Computed values

When titanium(II) chloride (P-3m1, no. 164) is calculated with r²SCAN+U+rVV10, the layer thickness between outermost atomic planes is 2.80 Å, the strain ε of the layer when freed from the bulk is 0.0 %, the interlayer spacing in the crystal is 5.79 Å and the shortest interlayer contact is 3.68 Å.
When YH2Br (R-3m, no. 166) is calculated with r²SCAN+rVV10, the layer thickness between outermost atomic planes is 7.08 Å, the strain ε of the layer when freed from the bulk is 0.0 %, the interlayer spacing in the crystal is 10.28 Å and the shortest interlayer contact is 3.86 Å.
When CrSiS3 (R-3, no. 148) is calculated with r²SCAN+rVV10, the layer thickness between outermost atomic planes is 3.11 Å, the strain ε of the layer when freed from the bulk is -0.2 %, the interlayer spacing in the crystal is 6.28 Å and the shortest interlayer contact is 3.71 Å.
We ran r²SCAN+rVV10 on Ba2NiIr (R3m) and found that its layer thickness between outermost atomic planes is 4.07 Å, its strain ε of the layer when freed from the bulk is 0.3 %, its interlayer spacing in the crystal is 8.45 Å and its shortest interlayer contact is 4.99 Å.